Computed values

magnesium monoxide (space group Fm-3m, cubic), complex formed by boron at the magnesium position and an oxygen vacancy defect (BMg–VO), charge 0, spin 1/2, about Cs symmetry, nucleus: O with 6 Mg at 2.05 to 2.12 Å, 4.18 Å from the atom with the most spin, mean of 2 alike; HSE; principal ¹⁷O hyperfine value (smallest in size) -19.9 MHz; principal ¹⁷O hyperfine value (middle in size) -20.0 MHz; principal ¹⁷O hyperfine value (largest in size) -26.6 MHz; core-polarization part of the isotropic ¹⁷O hyperfine coupling 1.37 MHz
alpha-aluminum(III) oxide, complex formed by gallium at the aluminum position and magnesium at the aluminum position (GaAl–MgAl), charge 0, spin 1/2, about C1 symmetry, nucleus: O with 2 Al at 1.84 to 1.95 Å and 1 Mg at 2.02 Å, with the most spin; HSE; principal ¹⁷O hyperfine value (smallest in size) 67.0 MHz; principal ¹⁷O hyperfine value (middle in size) 67.5 MHz; principal ¹⁷O hyperfine value (largest in size) -266 MHz; core-polarization part of the isotropic ¹⁷O hyperfine coupling 92.9 MHz
ordered Hf0.5Zr0.5O2 (space group Pc, monoclinic), complex formed by gallium at the hafnium position and nitrogen at the oxygen position (GaHf–NO), polar orthorhombic phase, Hf and Zr in alternate (001) planes, charge +3, spin 1/2, on the O site with 1 Hf and 2 Zr at a mean 2.11 Å, about C1 symmetry, nucleus: O with 1 Ga at 1.88 Å, 2 Zr at 2.17 to 2.27 Å and 1 Hf at 2.25 Å, 2.83 Å from the atom with the most spin; HSE; principal ¹⁷O hyperfine value (smallest in size) -0.23 MHz; principal ¹⁷O hyperfine value (middle in size) -0.38 MHz; principal ¹⁷O hyperfine value (largest in size) -6.75 MHz; core-polarization part of the isotropic ¹⁷O hyperfine coupling 1.56 MHz
monoclinic gallium sesquioxide, complex formed by beryllium at the gallium position and silicon at the gallium position (BeGa–SiGa), charge +1, spin 1/2, on the Ga site with 4 O at a mean 1.84 Å and the Ga site with 4 O at a mean 1.84 Å, about Cs symmetry, nucleus: O with 1 Be at 2.04 Å and 2 Ga at 2.06 Å, with the most spin; HSE; principal ¹⁷O hyperfine value (smallest in size) 82.1 MHz; principal ¹⁷O hyperfine value (middle in size) 83.1 MHz; principal ¹⁷O hyperfine value (largest in size) -319 MHz; core-polarization part of the isotropic ¹⁷O hyperfine coupling 115 MHz
zircon-type ZrSiO4, phosphorus at the silicon position (PSi), charge -2, spin 1/2, about C1 symmetry, nucleus: O with 1 P at 1.66 Å and 2 Zr at 2.10 to 2.22 Å, 1.66 Å from the atom with the most spin; HSE (remark: this charge is never the stable one); principal ¹⁷O hyperfine value (smallest in size) -40.3 MHz; principal ¹⁷O hyperfine value (middle in size) -41.5 MHz; principal ¹⁷O hyperfine value (largest in size) -86.1 MHz; core-polarization part of the isotropic ¹⁷O hyperfine coupling 10.9 MHz
hafnium(IV) oxide (space group Pca2_1, orthorhombic), complex formed by lanthanum at the hafnium position and tantalum at the hafnium position (LaHf–TaHf), charge -1, spin 1/2, about C1 symmetry, nucleus: O with 2 Hf at 2.06 to 2.16 Å, 1 Ta at 2.17 Å and 1 La at 2.89 Å, 2.17 Å from the atom with the most spin; HSE (remark: the electron may be partly the host's own); principal ¹⁷O hyperfine value (smallest in size) 5.00 MHz; principal ¹⁷O hyperfine value (middle in size) 6.60 MHz; principal ¹⁷O hyperfine value (largest in size) -7.00 MHz; core-polarization part of the isotropic ¹⁷O hyperfine coupling 1.75 MHz
cubic yttrium sesquioxide (space group Ia-3, cubic), scandium at the yttrium position (ScY), charge +1, spin 1/2, on the Y site with 6 O at a mean 2.28 Å, about C1 symmetry, nucleus: O with 4 Y at 2.23 to 2.34 Å, 3.06 Å from the atom with the most spin; HSE; principal ¹⁷O hyperfine value (smallest in size) 1.54 MHz; principal ¹⁷O hyperfine value (middle in size) 1.59 MHz; principal ¹⁷O hyperfine value (largest in size) -9.19 MHz; core-polarization part of the isotropic ¹⁷O hyperfine coupling 2.90 MHz
rutile GeO2 (space group P42/mnm), Al on Ge's site next to Ga on Ge's site, charge 0, spin 1, about Cs symmetry, nucleus: O with 3 Ge at 1.89 to 1.90 Å, 4.91 Å from the atom with the most spin, mean of 2 alike; HSE; principal ¹⁷O hyperfine value (smallest in size) 0.64 MHz; principal ¹⁷O hyperfine value (middle in size) 0.93 MHz; principal ¹⁷O hyperfine value (largest in size) -7.78 MHz; core-polarization part of the isotropic ¹⁷O hyperfine coupling 2.23 MHz
α-quartz silicon(IV) oxide, complex formed by tin at the silicon position and an interstitial sodium atom (Sn_Si–Na_i), charge 0, spin 1/2, about C1 symmetry, nucleus: O with 2 Si at 1.61 to 1.62 Å, 3.46 Å from the atom with the most spin; HSE; principal ¹⁷O hyperfine value (smallest in size) -12.2 MHz; principal ¹⁷O hyperfine value (middle in size) -12.3 MHz; principal ¹⁷O hyperfine value (largest in size) -17.5 MHz; core-polarization part of the isotropic ¹⁷O hyperfine coupling 1.01 MHz
rutile TiO2 (space group P42/mnm), W on Ti's site, charge 0, spin 1, about Cs symmetry, nucleus: O with 3 Ti at 1.88 to 2.03 Å, 2.03 Å from the atom with the most spin; HSE; principal ¹⁷O hyperfine value (smallest in size) 0.15 MHz; principal ¹⁷O hyperfine value (middle in size) 4.14 MHz; principal ¹⁷O hyperfine value (largest in size) 4.67 MHz; core-polarization part of the isotropic ¹⁷O hyperfine coupling -0.52 MHz
B4 zinc monoxide, complex formed by copper at the zinc position and nitrogen at the oxygen position (CuZn–NO), charge +3, spin 1/2, about Cs symmetry, nucleus: O with 1 Cu at 1.81 Å and 3 Zn at 1.96 to 2.02 Å, 2.84 Å from the atom with the most spin, mean of 2 alike; HSE (remark: may be spin-contaminated); principal ¹⁷O hyperfine value (smallest in size) -1.96 MHz; principal ¹⁷O hyperfine value (middle in size) -2.26 MHz; principal ¹⁷O hyperfine value (largest in size) 23.1 MHz; core-polarization part of the isotropic ¹⁷O hyperfine coupling -6.85 MHz
monoclinic ZrO2 (space group P21/c), N on O's site next to Ti on Zr's site, charge 0, spin 1/2, on the O site with 3 Zr at a mean 2.09 Å, about C1 symmetry, nucleus: O with 3 Zr at 2.14 to 2.23 Å and 1 Ti at 2.35 Å, 2.91 Å from the atom with the most spin; HSE (remark: this charge is never the stable one); principal ¹⁷O hyperfine value (smallest in size) -5.19 MHz; principal ¹⁷O hyperfine value (middle in size) -5.26 MHz; principal ¹⁷O hyperfine value (largest in size) -14.1 MHz; core-polarization part of the isotropic ¹⁷O hyperfine coupling 2.17 MHz